First-principles data

We ran the study of a defect in DD-RSH-CAM (with r²SCAN's lattice and size correction) on Co at an interstitial site (Co$_{\mathrm{i}}$) in tetragonal Al$_2$SiTe in I$\bar{4}$2d and found that its donor ionisation energy E$_C$ − E$_D$ calculated with DD-RSH-CAM is 0.03 eV and its deepest defect level from the nearest band edge (DD-RSH-CAM) is 0.69 eV.
When RbYI4 in C2/c is calculated with r²SCAN+rVV10, the magnetic moment is 0.00 Bohr magnetons per atom.